harmonic transition-state theory on rev-vdW-DF2 predicts that the reaction (CH3)2NNH2* → N(CH3)2* + NH2* on Ru(0001) precovered with 1.3 dmpd per nm² (1.59 nm² cell, dmpd: 2,4-dimethylpentadienyl) (remark: this method missed its lab check on clean surfaces' barriers; may be too fast, as any rise to the separated fragments isn't counted) has a base-10 logarithm of the forward reaction rate constant in s⁻¹ at 200 °C of 9.1, a base-10 logarithm of the forward reaction rate constant in s⁻¹ at 300 °C of 9.8 and a base-10 logarithm of the forward reaction rate constant in s⁻¹ at 400 °C of 10.4.